{"compound": "HfZrW2C4", "space_group": "C2/m", "system": "(010) surface, 4.7 Å film", "method": "DFT-PBEsol", "theoretical band gap [eV]": 0.00}